RhCl(PF3)2 on Rh(100)
functional: rev-vdW-DF2
remark: a bond is so stretched that an adsorbate may be little more than its pieces; some starts fell apart, so it may be short-lived
shortest Rh(adsorbate)–Rh(surface) bond length: 2.50 Å
shortest adsorbate-to-substrate Cl–Rh bond distance: 2.38 Å
shortest adsorbate-to-substrate P–Rh bond distance: 2.16 Å
d(Rh–Cl) in the adsorbate: 2.66 Å
d(Rh–P) in the adsorbate: 2.15 Å
maximum F-P bond length within the adsorbate: 1.59 Å